Crystal  Symmetry  Functional  Result  measured
Mg2PI  P-3m1  HSE06  computed smallest direct gap 3.57 eV; crystallographic density D_x 3.24 g/cm³  -
PbS  P4/ncc  r²SCANh  computed smallest direct gap 2.02 eV; crystallographic density D_x 7.23 g/cm³; E_hull (compound itself excluded from the hull) 28 meV atom⁻¹  PbS (Fm-3m): density 7.5 g/cm³ (300 K); PbS (rocksalt, Fm-3m): smallest direct gap 0.41 eV (300 K)